DFT results

| formula | symmetry | system | theory | mean atomic volume [A^3/atom] |
|---|---|---|---|---|
| Mn2Co4SiP | P4/mmm | - | r2SCAN | 10.9 |
| ScTi3Pd12 | Im-3m | - | r2SCAN | 14.9 |
| CuFe5O8 | F-43m | - | r2SCAN+U+rVV10 | 10.7 |
| In9B | P-1 | - | r2SCAN | 25.0 |
| Sr2Bi2O7 | Imma | - | r2SCAN | 15.2 |
| Mg2B5 | C2/m | - | r2SCAN | 10.1 |
| Ti3Ni3As | Pmm2 | no spin | r2SCAN | 13.3 |
| Mg2Ga2O3 | Cm | - | r2SCAN | 13.2 |
| ZrSnW2N6 | P21/c | - | r2SCAN+rVV10 | 12.7 |
| DyZr3N2 | I4/mmm | - | r2SCAN | 17.0 |
| Ag2PtZrO5 | Cmcm | - | r2SCAN | 13.6 |
| AlNbO4 | P2/c | - | r2SCAN | 10.1 |